First-principles data

Q: What does r²SCAN ΔSCF on r²SCAN+rVV10 geometries give for a surface C atom (bonded to 2 H, and to N of the adsorbate; 0.9 Å above the adsorbate-free surface's top heavy atom) beside reacted atomic N (turned into CH3N (with CH3 from the slab, on Si)) on am-SiO2 with a surface concentration of 4.1 Si-CH3 moieties per nm² (adsorbate coverage of 0.69 per nm²) (remark: its lab check passed, but had no case like this; one small patch, and a learned potential made the glass; other products may be lower; about the mean of a spin-split line)?
A: The core-level C 1s binding energy (from the vacuum level of the adsorbate-free surface, calibrated to one measured line) is 290.20 eV.